Simulation summary

1. Fe₅CoGe₆ in P2/m, no. 10: r2SCAN mean energy of a set of vacancies 1.15 eV
2. HoNiSi₂ in Cmcm, no. 63: r2SCAN mean energy of a set of vacancies 1.82 eV
3. FeCo2Ga4 in I4/mmm: r2SCAN mean energy of a set of vacancies 0.40 eV
4. MoCrAl₃Si in P4mm, no. 99: r2SCAN mean energy of a set of vacancies 1.70 eV
5. calcium magnesium silicide in Pnma, no. 62: PBEsol mean energy of a set of vacancies 1.82 eV
6. Zr₄Fe₃RuGe₄ in P4̄2m, no. 111: r2SCAN mean energy of a set of vacancies 2.21 eV
7. Zr₂TaSi₂ in Immm, no. 71: r2SCAN mean energy of a set of vacancies 2.61 eV
8. ScNiAl in Cmcm, no. 63: r2SCAN mean energy of a set of vacancies 1.90 eV
9. TaAu₂ in P4/nmm, no. 129: r2SCAN mean energy of a set of vacancies 1.25 eV
10. Ti₂MnFe in Fm3̄m, no. 225: r2SCAN mean energy of a set of vacancies 1.42 eV
11. Mn₂Co in I4/mmm, no. 139: r2SCAN mean energy of a set of vacancies 2.20 eV
12. CaCuAl in Imma, no. 74: r2SCAN mean energy of a set of vacancies 1.19 eV
13. Ni₈Si in I4/mmm, no. 139: r2SCAN mean energy of a set of vacancies 1.36 eV
14. ErZnGa in P6₃mc, no. 186: r2SCAN mean energy of a set of vacancies 2.17 eV
15. CeThSb₂ in R3̄m, no. 166: r2SCAN mean energy of a set of vacancies 2.30 eV
16. Y₂Cu₅Be₂Al₃ in C2/m, no. 12: HSEsol mean energy of a set of vacancies 1.86 eV